Q: What does r²SCAN ΔSCF give for C replacing O adjacent to C replacing O in alpha-aluminum(III) oxide in R-3c, rhombohedral (charge +2, atom: C with 1 C at 1.25 Å and 3 Al at 2.01 to 2.13 Å, part of the defect) (remark: such values missed their lab check)?
A: The initial-state term of ΔEB(C 1s) (reference: C on the Al site, defect charge +1) is -6.41 eV.

Q: What does transition-state theory on rev-vdW-DF2//r²SCAN+rVV10 give for the reaction RuO4 → RuO3* + O* at a full inhibitor layer of butyl(dimethylamino)dimethylsilane (bound by SiMe2(nBu)(NMe2) → SiC8H20N* + ½ H2; 1.9 per nm²), less one molecule per cell, on bare Ru(0001) (1.57 nm² cell, gas at 10 Pa) (remark: not checked against measurements; an unconfirmed saddle; its electronic state is in doubt; with estimated vibrations)?
A: The log10 of the back-reaction rate constant in s⁻¹ at 250 °C is 11.4.

Q: What does r²SCAN+rVV10 give for the band of the Si-O stretch of O bonded to C and Si (mixed with the motion of the slab's own bonds; O-C stretch of CH3 bonded to O; 8 modes per cell) on OCH3-terminated α-cristobalite SiO2(101) (4.9 OCH3/nm²) (1.6 nm² cell) (remark: not checked against measurements; less sure, as it couples to atoms that were held)?
A: The IR intensity per cell with the field normal to the surface is 180 km/mol.

Task: estimate the LC-ωPBE-D3(BJ)/SMD//B3LYP-D4 result for the aqueous wet-etch step in which water, with help from H3PO4, breaks the Si-O bond of the low-k OSG model Si(CH3)(OH)2-OSiH3 (3 further explicit waters, etchant at 1 mol/L, associative path) (remark: this method missed its lab check).
Answer: ΔG‡(25 °C, largest rise from reactants or any earlier minimum) 91.1 kJ/mol and common logarithm of the transition-state theory (TST) rate per bond per second in 1 molar etchant at 25 °C -3.2

Q: What does HSE06 (relaxed in HSE06) give for vacant O site in amorphous InGaZnO4 (3 K/ps quench) (Fermi level at the conduction band minimum, against ½O2) (remark: a learned potential made the glass; not checked against measurements)?
A: The standard deviation over samples of the lowest formation energy among all sites, charge +2 is 0.26 eV and the standard deviation over samples of the lowest formation energy among all sites, charge 0 is 0.15 eV.

Q: What does ωB97M-V//ωB97X-D3(BJ) give for the gas-phase reaction Hf(CH3O)3Cp + Si(NH2)4 → Hf(NHSi(NH2)3)(CH3O)2Cp + CH3OH (second reactant: a molecular model of an amino group; surface modeled: silicon nitride) (remark: not checked against measurements; the saddle lies below the separated products; another of the model's groups binds in the highest saddle, which may lie too low)?
A: The enthalpy of activation at 298 K (singlet pathway, from separated reactants) is -8.2 kJ/mol.

Q: What does RPBE//r²SCAN+rVV10 give for the ligand transfer F* + SiCl2(CH3)2 → Cl* + SiFCl(CH3)2, which hands Cl to a top Y atom (originally bonded to 8 F) on (010) YF3 (1.66 nm² cell) (remark: r2SCAN+rVV10 missed its lab check on barriers; a higher saddle may lie on the way; the saddle covers only a later part of the step)?
A: The barrier height measured from the adsorbed state is 0.78 eV, the saddle-point energy relative to the separated reactants is 1.17 eV and the maximum energy climb along the path through desorption, from any state to a later one is 1.17 eV.

Q: What does transition-state theory on RPBE with r²SCAN+rVV10's prefactor give for a single F atom adsorbed on Cu(111) (remark: the same calculation in r2SCAN+rVV10 missed its lab check on barriers; only a scale, as the barrier is under 3 kT)?
A: The jump rate per path along the easiest diffusion direction at 25 °C is 2.6e+11 s⁻¹, the jump rate per path along the easiest diffusion direction at 100 °C is 4.4e+11 s⁻¹, the jump rate per path along the easiest diffusion direction at 250 °C is 8.1e+11 s⁻¹ and the jump rate per path along the easiest diffusion direction at 400 °C is 1.1e+12 s⁻¹.

Task: estimate the r²SCAN ΔSCF on r²SCAN+rVV10 geometries result for an N atom (bonded to 2 H and N) of intact adsorbed N2H4 on bare CoSi2(111) slab whose topmost trilayer is Si–Co–Si (coverage 0.91 per nm²) (remark: its lab check passed, but had no case like this).
Answer: N 1s BE (vs. EF, one-point calibration to experiment) 399.85 eV

Task: estimate the DFT-r2SCAN result for P6_3mc AlN ((0001) film at +1% biaxial strain, uniform polarization reversal through the layered hexagonal structure).
Answer: spontaneous polarization Ps (half the switched charge along c) 130.0 μC/cm2

Task: estimate the rev-vdW-DF2//r²SCAN+rVV10 result for the reaction La* + CH3OH(g) → La(OCH3)* + H* (on O) at a top La atom (originally bonded to 6 O) on bare hexagonal La2O3(0001) (1.20 nm² cell) (remark: not checked against measurements).
Answer: reaction energy of the ligand uptake step -0.89 eV

Q: What does RPBE//rev-vdW-DF2 give for the reaction MoF6* + Si* → MoF5* + SiF* on Si-terminated hexagonal MoSi2(10-11) (remark: this method puts whole depositions too far uphill; the surface itself rearranges)?
A: The reaction energy E_rxn, non-interacting separate adsorbates is -0.62 eV.

Task: estimate the r²SCAN-D4//ωB97X-D3(BJ) result for the gas-phase dissociative ionization e⁻ + PtMe2 → PtMe⁺ + CH3 + 2 e⁻ (remark: not checked against measurements; lacks the spin-orbit correction).
Answer: thermochemical reaction threshold ΔE(0 K) 11.92 eV

Q: What does r²SCAN+rVV10 give for B-doped wurtzite Al0.75Sc0.25N with B on 8.33% of cation sites ((0001) film at -3% biaxial strain, one quasi-random Al32Sc12B4N48 cell, uniform polarization reversal through the layered hexagonal structure)?
A: The spontaneous polarization Ps (half the switched charge along c) is 137.0 μC/cm2, the average anion displacement during polarization switching, measured against the cations is 1.246 angstrom and the path-averaged Z* per anion is -2.93 e.

Q: What does transition-state theory on CCSD(T)//PBE0-D3(BJ) give for the gas-phase reaction BMe2(vinyl) → BHMe2 + C2H2 (remark: not checked against measurements)?
A: The common logarithm of the unimolecular rate coefficient in the high-pressure limit (s⁻¹), 200 °C is -11.6, the common logarithm of the unimolecular rate coefficient in the high-pressure limit (s⁻¹), 300 °C is -7.3 and the common logarithm of the unimolecular rate coefficient in the high-pressure limit (s⁻¹), 400 °C is -4.2.

Task: estimate the DFT-PBEsol result for wurtzite Ga0.75Sc0.25N with charge-compensating vacancies on 4.17% of cation sites and 4.17% of N sites (stress-free, one quasi-random Ga34Sc12N46 cell) (remark: the same calculation in r2SCAN+rVV10 missed its lab check).
Answer: high-frequency dielectric constant perpendicular to the c axis 6.34 and ε∞,∥ 6.41